At the DFT (PBEsol) level, Tl2CdGeSe4 (space group I-42m) shows an electron effective mass m* of 0.46 m_e.

At the rMS-RPBEl level, a TaWMo2(0 1 0) slab (space group Immm) (4.5 Å thick layer) shows a D(E) averaged from about 0.2 eV below to about 0.2 eV above EF of 1.322 states/eV per atom.